Calculations on a sheet of BiSbS3 with DFT (PBE) yield a conduction-band effective mass of 0.15 m₀.
Calculations on Li6MgF8 (Fm-3m) (under biaxial strain of +2% in the (110) plane, other dimensions fixed) with PBEsol+D3 yield a conduction-band effective mass of 0.71 m₀.
With DFT (PBEsol), we obtain for Li2CdSiO4 (C222_1) a conduction-band effective mass of 0.47 m₀.
Calculations on Ba2Sb2O5 (P2_1/c) with PBEsol+D3(BJ) yield a conduction-band effective mass of 0.52 m₀.
With mBJ, we obtain for CdZnIn4O8 (F-43m) (at 20 GPa) a conduction-band effective mass of 0.33 m₀.
Calculations on Cd2SSe (P3m1) (biaxial ε_∥ = -0.5%, (0001) plane) with DFT (PBEsol) yield a conduction-band effective mass of 0.07 m₀.
With DFT (PBEsol), we obtain for CdSnSiGeO7 (P1) (-1.2% uniaxial strain along [010]) a conduction-band effective mass of 0.30 m₀.
Calculations on CuAu-I AlInAs2 (biaxial ε_∥ = +2.4%, (001) plane) with rSCAN yield a conduction-band effective mass of 0.08 m₀.